r²SCAN on HSE06 geometries predicts that a Si–Mg defect pair (Si_C–Mg_Si) in 4H-silicon carbide (4H polytype, charge +1, spin 1/2, on the hexagonal site of Si and the quasi-cubic site of C, about Cs symmetry, nucleus: Si with 3 Si at 2.30 to 2.47 Å, 2 C at 2.31 to 2.33 Å and 1 Mg at 2.46 Å, part of the defect and with the most spin) (remark: this charge is never the stable one) has a spin-up minus spin-down electron count in the atom's Voronoi cell of 0.178 electrons. DD-PBE0 on HSE06 geometries gives Ni incorporated on the Si sublattice (Ni_Si) in zinc-blende Si₀.₅Ge₀.₅ (space group No. 216) (an ordered alloy, charge +1, spin 1/2, about C3v symmetry, nucleus: Si with 4 Ge at 2.40 Å, 7.84 Å from the atom with the most spin, mean of 3 alike) (remark: sensitive to the k-mesh) a spin-up minus spin-down electron count in the atom's Voronoi cell of 0.010 electrons. PBEsol on HSE06 geometries predicts that an Y–In defect pair (Y_Hf–In_Hf) in monoclinic hafnium oxide (charge -1, spin 1/2, about C1 symmetry, nucleus: Hf with 7 O at 2.06 to 2.16 Å, 2.1 Å from the atom with the most spin) (remark: this charge is never the stable one) has a spin-up minus spin-down electron count in the atom's Voronoi cell of -0.014 electrons. r²SCAN on HSE06 geometries predicts that a Ga–Ga defect pair (Ga_Si–Ga_Si) in alpha-quartz silica (charge -1, spin 1/2, about C1 symmetry, nucleus: Si with 4 O at 1.59 to 1.62 Å, 3.4 Å from the atom with the most spin) has a spin-up minus spin-down electron count in the atom's Voronoi cell of 0.000 electrons. DD-PBE0 on HSE06 geometries predicts that Au on Sn's site in rutile SnO2 (space group P42/mnm) (charge -1, spin 1, about D2h symmetry, nucleus: Sn with 6 O at 2.02 to 2.07 Å, 3.72 Å from the atom with the most spin, mean of 4 alike) (remark: the ground state is unsure) has a spin-up minus spin-down electron count in the atom's Voronoi cell of 0.003 electrons. DFT-HSE06 gives Hf on Y's site next to a vacancy of Y in cubic Y2O3 (space group Ia-3) (charge -1, spin 1/2, on the Y site with 6 O at a mean 2.28 Å and the Y site with 6 O at a mean 2.28 Å, about C1 symmetry, nucleus: Y with 6 O at 2.21 to 2.37 Å, 2.28 Å from the atom with the most spin) (remark: this charge is never the stable one) a spin-up minus spin-down electron count in the atom's Voronoi cell of -0.009 electrons, a site-projected net spin of s character (PAW sphere) of -0.002 electrons, a p-orbital spin population in the atom's PAW sphere of -0.005 electrons, a d-projected spin magnetization within the atom's PAW sphere of -0.011 electrons and an atomic f spin population ρ_f (PAW sphere) of 0.001 electrons. DD-PBE0 on HSE06 geometries gives Sn on La's site in hexagonal La2O3 (space group P-3m1) (charge -2, spin 1/2, about C1 symmetry, nucleus: La with 7 O at 2.32 to 2.81 Å, 4.03 Å from the atom with the most spin, mean of 2 alike) (remark: this charge is never the stable one) a spin-up minus spin-down electron count in the atom's Voronoi cell of 0.005 electrons. DFT-HSE06 predicts that an O–Nb defect pair (Oᵢ–Nb_Zr) in baddeleyite (zirconia) (charge -2, spin 1/2, about C1 symmetry, nucleus: Zr with 8 O at 2.08 to 2.52 Å, 3.39 Å from the atom with the most spin) has a spin-up minus spin-down electron count in the atom's Voronoi cell of 0.004 electrons, a site-projected net spin of s character (PAW sphere) of 0.002 electrons and a d-projected spin magnetization within the atom's PAW sphere of 0.003 electrons.